Simulation summary

compound & case & functional & remark & result \\
\hline
methylated amorphous SiO2 (a model of SiOCH), with 2.8 Si-CH3 and 1.4 OH per nm² & reaction [C2H3O2]* + Ru(chd)(CO)3 → [C2H3O2]Ru(chd)(CO)2* + CO (Ru(chd)(CO)3 = tricarbonyl(1,3-cyclohexadiene)ruthenium) at a full inhibitor layer of acetic acid (bound by AcOH + OH* → C2H3O2* + H2O; 0.7 per nm²), 1.45 nm² cell, gas at 10 Pa & transition-state theory on ωB97M-V//r2SCAN+rVV10 & not checked against measurements; an unconfirmed saddle; one patch of a glass that a learned potential made; the slab may have a lower form; with estimated vibrations & log10 of the surface reaction rate constant relative to the adsorbed state, k in s⁻¹, T = 250 °C -3.1 \\
4H-silicon carbide & vacancy–F complex (Va$_{Si}$–F$_{C}$), 4H polytype, charge -2, spin 1/2, on the hexagonal site of Si and the quasi-cubic site of C, about C1 symmetry, nucleus: F with 1 Si at 1.63 Å, part of the defect, 2.75 Å from the atom with the most spin & HSE06 & in a test radical the isotropic part was over 25% off the all-electron value & smallest-magnitude principal value of the ¹⁹F hyperfine tensor 21.1 MHz; ¹⁹F principal hyperfine coupling constant (intermediate in magnitude) 24.6 MHz; largest-magnitude ¹⁹F HFC tensor principal component 61.8 MHz; core-polarization contribution to the isotropic ¹⁹F hyperfine constant -7.80 MHz \\